hydroxylated monoclinic HfO2(-111), with 2.3 terminal OH and 2.3 bridging OH per nm², N atom (in C8H24N4Ta; bonded to 2 C and Ta; one of 3 alike) of the adsorbed product of the step O-H* + Ta(NMe2)5 → O-Ta(NMe2)4* + HNMe2, coverage 0.76 per nm² by PBEsol ΔSCF on r2SCAN+rVV10 geometries (remark: not checked against measurements; the product may have lower forms) → N 1s core-level shift vs. N bonded to 2 C and Ta in gas-phase Ta(NMe2)5, averaged over 5 such atoms 0.09 eV
initially bare Au(111), after adsorbing 20.6 O per nm², reaction H2O(g) → O(surface) + H2(g), 0.87 nm² cell by r2SCAN+rVV10 (remark: this method missed its lab check; a rebuilt layer, which a real surface needn't reach) → mean reaction energy between zero coverage and this coverage 2.31 eV
an O vacancy in amorphous In-Al oxide (In:Al = 2:1) by HSE06 (relaxed in HSE06) (remark: a learned potential made the glass; probably too shallow; leaves out levels buried in the valence band; some of its traps are shallow in r2SCAN, and may ionise in a larger cell) → SD over sites of the filled KS defect level, q = 0 0.37 eV
4H-polytype SiC(0001) with every topmost Si atom bearing one OH, ordered monolayer of the silanetriol C6H7F9O3Si (O-H* + R-Si(OH)3 → O-Si(OH)2R* + H2O, R = 1H,1H,2H,2H-perfluorohexyl), areal density 2.44 nm⁻², 1-molecule supercell by rev-vdW-DF2 (remark: this kind of calculation missed its lab check; on the hexagonally stacked one of this polytype's two terraces; the silanes aren't cross-linked) → coating thickness t (highest atom of the surface before coating to highest atom of the monolayer, H ignored) 7.4 Å
hydroxylated α-Al2O3(0001), with 15.3 bridging OH per nm², reaction O-AlMe2* + N2O → O-AlMe(OMe)* + N2 (oxidant's insertion; following O-H* + AlMe3 → O-AlMe2* + CH4; the grafted Al is bonded to one O and one OH of the surface), 1.37 nm² cell by transition-state theory on r2SCAN+rVV10 (remark: not checked against measurements) → log₁₀ of the rate of crossing the barrier from the gas, per free site, in s⁻¹, at p = 1 Torr and T = 100 °C -12.7, log₁₀ of the rate of crossing the barrier from the gas, per free site, in s⁻¹, at p = 1 Torr and T = 200 °C -9.5, log₁₀ of the rate of crossing the barrier from the gas, per free site, in s⁻¹, at p = 1 Torr and T = 300 °C -7.4, log₁₀ of the rate of crossing the barrier from the gas, per free site, in s⁻¹, at p = 1 Torr and T = 400 °C -5.8, log10 of the surface reaction rate constant in s⁻¹, starting from the adsorbed state, at 100 °C -7.5, log10 of the surface reaction rate constant in s⁻¹, starting from the adsorbed state, at 200 °C -3.4
In2O3 in the amorphous state, O atom (bonded to 4 In at 2.16 to 2.20 Å), defect-free quenched configuration #6 by LAK on r2SCAN geometries (remark: such values missed their lab check; a learned potential made the glass) → electric quadrupole coupling constant C_Q of the O-17 nucleus 1.10 MHz
substrate-free Hf0.5Zr0.5O2 film with a thickness of 6 cation layers, cut parallel to the (010) plane of the polar Pca21 crystal, polarization along c, alternating Hf and Zr planes, 1 O per 27 Å² cell on each surface replaced by 2 F each by LDA on r2SCAN+rVV10 geometries (remark: not checked against measurements; the bare film is only metastable) → E_sub per substitution of 2 F for one O on the pristine slab, using HF and producing H2O (negative when energetically favoured) -2.614 eV
hexagonal NbN in P-6m2, Au diffusion by exchange with a vacancy, substituting for N, as a complex with a vacant N site by PBEsol on r2SCAN geometries (remark: the same calculation in r2SCAN missed its lab check) → activation energy of diffusion at a fixed vacancy concentration 2.31 eV
near-interface oxygen vacancy in a-ZrO2/a-SiO2, 3.0 Å into the amorphous ZrO2 from interface 2, site bonded to 4 Zr, EF at the VBM of amorphous ZrO2, vs. O2 molecules by r2SCAN (remark: one site in one model; a lower structure may be missing; not checked against measurements) → defect formation energy in charge state +2 -1.84 eV
cubic Y2O3, Zn at the Y position (ZnY), charge 0, spin 1/2, on the Y site with 6 O at a mean 2.28 Å, about C1 symmetry, nucleus: Y with 6 O at 2.22 to 2.33 Å, 2.33 Å from the atom with the most spin by PBEsol on HSE06 geometries (remark: a lower, rearranged state exists) → Voronoi atomic spin population ρ -0.007 electrons
monoclinic HfO2(001) slab confined between the (001) faces of two TaC electrodes, Ta atom (bonded to 5 C at 2.15 to 2.29 Å; 2.4 Å from the defect's centre; 4.4 Å into the electrode from the electrode's outer plane) at a C vacancy (4.4 Å into the electrode from the electrode's outer plane) in a stack by r2SCAN (remark: one small model of the interface; the stack has a lower, rebuilt form) → ground-state Bader charge of Ta 1.71 e
hexagonal La2O3 in P-3m1, Hf on La's site next to interstitial H, charge +2, C1 symmetry, local vibrational mode: the 2nd highest of 3 found about its light atoms, a bend or wag of H across its bond to O by PBEsol at r2SCAN's lattice → harmonic wavenumber ν̃ 1093 cm⁻¹
CCHC on O-precovered Ir(111) (5.8 O/nm²), slab cell with a surface area of 1.03 nm² by rev-vdW-DF2 (remark: this method missed its lab check on clean surfaces) → formation energy ΔEf with respect to gaseous CH4 and H2 4.49 eV, change in E_ads with respect to the pristine surface (positive = less strongly bound) 0.70 eV
Mo(110)/wz-Al0.67Sc0.33N(0001)/Mo(110) heterostructure under short-circuit conditions, 8 cation planes thick, ordered alloy with zigzag chains of the rarer cation, bcc Mo strained to fit the film, abrupt single-domain model, with Sc in place of all the outermost cations at its top interface, at the top electrode by LDA on r2SCAN+rVV10 geometries (remark: the same calculation in r2SCAN+rVV10 missed its lab check; carriers spilled into the film in r2SCAN+rVV10, so barriers and fields reflect a pinned band edge, not the interface; includes any change in the interface's bonding) → switching-induced shift of the electron injection barrier (P away from minus toward the electrode) -2.31 eV
hexagonal BN, B–C defect pair (BN–CN), at the measured lattice, charge 0, spin 1/2, about C1 symmetry, nucleus: B with 3 B at 1.59 to 1.76 Å and 1 C at 1.87 Å, part of the defect and with the most spin by r2SCAN on HSE06 geometries → e²qQ/h for ¹¹B -3.77 MHz, Voronoi atomic spin population ρ 0.391 electrons
amorphous GaZnO_x (Ga/Zn = 1/2), Zn atom (with a share of the trapped electrons; neighbours O at 1.91, 2.05 and 2.31 Å; nearest metal Zn at 2.34 Å; 4.9 Å from the defect) at interstitial H (charge -1; as a hydroxyl; nearest metals Zn at 2.4 Å, Zn at 2.4 Å, Zn at 2.4 Å, Zn at 2.7 Å and Ga at 2.9 Å) by LAK on r2SCAN geometries (remark: such values missed their lab check; a learned potential made the glass; it may ionize in a larger cell; metals trap two of the electrons, and in HSE06 such forms are almost never as stable as charge +1; includes a lasting rearrangement of the glass; the sign means little, as η is near 1) → C_Q (e²qQ/h) of ⁶⁷Zn -29.8 MHz, asymmetry ηQ of the quadrupole coupling tensor 0.95
LaF3(0001) slab, ligand transfer F* + TiCl4 → Cl* + TiFCl3, which hands Cl to a top La atom (originally bonded to 9 F; already with 2 Cl in place of as many F), 1.33 nm² slab cell by r2SCAN+rVV10 (remark: other bonds change too) → zero-point energy correction to the activation barrier, relative to the adsorbed state 0.00 eV, change in zero-point energy from the separated reactants to the transition state 0.02 eV, change in zero-point energy from the separated reactants to the separated products 0.01 eV
amorphous ZnSnO3, reaction Zn-O + H2O → Zn-OH + H-O of one molecule with one Zn-O bond, at one 1.98 Å bond picked for a low product, with the attacked Zn bonded to 5 O, and the leaving O to 2 Zn and 2 Sn at angles of 94°, 102° and 108° to the bond by transition-state theory on r2SCAN+rVV10 (remark: not checked against measurements; a learned potential made the glass; other bonds change too; the search is unsure in glasses with a metal; includes the molecule's move from another atom, where it may react more easily; the attacked bond doesn't fully break; no tunnelling or back reaction) → log10 of the first-order rate constant in s⁻¹ at 400 °C for a molecule adjacent to the bond 2.1, log10 of the first-order rate constant in s⁻¹ at 900 °C for a molecule adjacent to the bond 6.9
PtSe2-supported PtSSe layer (Se-Pt-S upward) in AbC CaB registry, stacking sequence read from the bottom up, capital letters denote anions, lattice-matched by strain by r2SCAN+rVV10 (remark: not checked against measurements) → interlayer sliding energy measured from the AbC AbC registry 88.28 meV per unit cell, vdW gap d_vdW (atomic plane to atomic plane) 3.821 Å, dipole potential step (upper vacuum relative to lower vacuum) -718.5 mV
InGaZnO4 in P2/m, Li on Zn's site next to interstitial F, with its cations ordered, net spin 1 μB at charge -1 and 0 μB at charge -2 by DD-r2SCAN (remark: the pair isn't bound at some charges) → double acceptor level (−/2−) above Ev 2.15 eV, double acceptor level (−/2−) below Ec 1.93 eV
a Ge dangling bond (backed by two Si and one Ge) near the interface of SiO2 on relaxed Si0.5Ge0.5(001), 1.4 Å into the Si0.5Ge0.5 from interface 1, total charge +1, reaction: Ge-H + H on an anion → bare Ge + H2 by r2SCAN (remark: one path at one site in one model; the reactants have a lower arrangement; the same calculation in HSE06 missed its lab check) → initial state (IS) energy with the zero set at the noninteracting neutral dangling bond, gas-phase H2 and Si0.5Ge0.5 valence-band-edge hole 0.68 eV
Si3N4 (amorphous, surface NH2: 4.3 nm⁻², surface NH: 4.3 nm⁻²), etch step (*N)3SiF + HF(g) → (*N)2SiF2 + *NH (HF breaking the Si-N back bond, with a neighbouring group of the surface as the proton's relay), Si site, starting coordination 1 F (1.60 Å) + 3 N (1.73, 1.76, 1.78 Å), rupture of the 1.78 Å bond, lateral cell area 1.16 nm² by HSE06-D3(BJ)//r2SCAN+rVV10 (remark: r2SCAN+rVV10 missed its lab check on barriers; a higher saddle may lie on the way; its edge-sharing tetrahedra may be unusually reactive; one patch of a glass that a learned potential made; one site of one small amorphous model; the surface is metastable, as it has a lower form) → activation energy from the adsorbed state 1.59 eV, barrier height relative to the separated reactants 0.81 eV, ΔE‡_rev 2.74 eV
Rh interstitial in a-Ge2As3Se5, charge state -1, EF at midgap, averaged over the lowest-energy site of each cell by r2SCAN (remark: not checked against measurements; a learned potential made the glass; the guest binds to a flaw of the glass in some cells; the glass settled further in some cells) → E_sol (ref. bulk Rh) -0.19 eV, solution energy relative to a free rhodium atom -5.60 eV
amorphous Al2O3 on amorphous InGa3Zn2O8, Al atom (bonded to 4 O at 1.73 to 1.86 Å; 1.9 Å from the defect's centre; 0.2 Å into the amorphous InGa3Zn2O8 from the interface) at N on O's site with added H (charge +4; spin moment 2 μB; 0.4 Å into the amorphous InGa3Zn2O8 from the interface) in a stack by PBEsol ΔSCF on HSE06 geometries (remark: atoms' shifts narrowly missed their lab check; one small model of the interface; the mean of any spin-split line; includes a wider rearrangement of the stack; an unsure alignment; the frozen core made Al's shifts 12% off in test molecules) → XPS binding-energy shift of Al 2p from the same atom's defect-free value 0.22 eV
clean Ge(100)-p(2×2) surface with asymmetric dimers, As atom (bonded to 3 H, and to Ge of the surface) of intact adsorbed AsH3, adsorbed at a surface density of 0.78 × 10¹⁴ per cm² by HSE06 ΔSCF on r2SCAN+rVV10 geometries (remark: its lab check passed, but had no case like this; its calibration, in a metal, may not carry over; at best metastable, as a reacted form is lower) → BE(As 3d5/2) relative to E_vac of the surface prior to adsorption (single-line experimental calibration) 48.27 eV
α-quartz GeO2, Pt hopping between interstitial positions, path: the lowest for long-range travel along one line, charge +2 by r2SCAN (remark: a rival form or path lies close; not checked against measurements) → migration volume (positive if pressure raises the barrier) 10.7 Å3, strain derivative of the migration barrier for biaxial strain in the (001) plane (tensile positive) -49 meV/%, lower limit over orientations of the slope of hopping barrier versus tensile strain, uniaxial loading along [100] -28 meV/%, max. dE_m/dε over orientations (uniaxial stress ∥ [100], tensile ε > 0) 7 meV/%
wurtzite ZnO, Bi at the Zn position (BiZn), total magnetization (μB): 0 for q = +3, 1 for q = +2 by HISS (remark: such values missed their lab check) → lattice relaxation energy in charge state +3, starting from the relaxed structure of charge state +2 1.27 eV, lattice relaxation energy in charge state +2, starting from the relaxed structure of charge state +3 1.30 eV
amorphous InZnO_x (In/Zn = 5/1), In atom (bonded to 6 O; 3.67 Å from the defect) at an O vacancy (charge 0; the missing O was bonded to 1 In and 2 Zn; nearest metals Zn at 1.6 Å, Zn at 1.6 Å, In at 1.8 Å, In at 3.1 Å and In at 3.6 Å) by r2SCAN (remark: not checked against measurements; a learned potential made the glass; with the core hole its sign may differ) → In 1s XPS binding energy shift (initial-state approximation) referenced to the mean of all In sites in the defect-free film -0.21 eV, initial-state In 1s core-level binding energy shift relative to the same atom in the defect-free structure -0.01 eV
a-InGaZnO (In:Ga:Zn = 3:1:1), In atom (bonded to 5 O and 1 H; to 6 O without the defect; 2.33 Å from the defect) at an O vacancy holding one H (charge +1; as H on metal; the missing O was bonded to 4 In; nearest metals In at 2.1 Å, In at 2.3 Å, In at 2.3 Å, In at 2.5 Å and In at 3.1 Å) by r2SCAN (remark: not checked against measurements; a learned potential made the glass; without the cell's charged background, about 0.2 eV higher per unit of positive charge; with the core hole its sign may differ) → In 1s XPS binding energy shift (initial-state approximation) referenced to the mean of all In sites in the defect-free film 0.18 eV, initial-state In 1s core-level binding energy shift relative to the same atom in the defect-free structure 0.06 eV
layered hexagonal (held flat) ZnO with Li on 16.7% of the cation sites and Ga on 16.7% of the cation sites, stress-free, one quasi-random Zn32Li8Ga8O48 cell by r2SCAN+rVV10 → unit-cell volume per cation site 21.82 Å3, lattice constant ratio (c/a) 1.279
amorphous GaZnO_x (Ga/Zn = 1/1), O atom (bonded to 2 Ga and 2 Zn; 2.98 Å from the defect) at an O vacancy holding one H (charge +1; as H on metal; the missing O was bonded to 2 Ga and 1 Zn; nearest metals Ga at 1.8 Å, Zn at 2.0 Å, Ga at 3.1 Å, Ga at 3.5 Å and Zn at 3.6 Å) by LAK on r2SCAN geometries (remark: such values missed their lab check; a learned potential made the glass) → electric quadrupole coupling constant C_Q of the O-17 nucleus 1.89 MHz
cubic ZrN in Fm-3m, Si randomly substituted for Zr, mean over directions with stationary atoms, defect-to-lattice-site ratio 5.8:100, or 12% of the zirconium positions by PBEsol + Kubo-Greenwood → residual electrical resistivity 67.4 micro-ohm cm, residual resistivity per unit defect concentration 12 μΩ cm per % of sites